First-principles data

| Formula | Theory | Result |
|---|---|---|
| hexagonal MgB2(10-10) deposited on tetragonal Nb3Si2(110) | r2SCAN+rVV10 | separation work 4.75 J/m²; shortest interatomic distance across the interface 2.10 Å; work function of the film minus that of the substrate 0.18 eV |
| I4/mcm CuAl2(101) on Pm-3m Ca3BiN(100) | r2SCAN+rVV10 | shortest interatomic distance across the interface 1.82 Å; potential step due to the interface dipole 2.48 eV |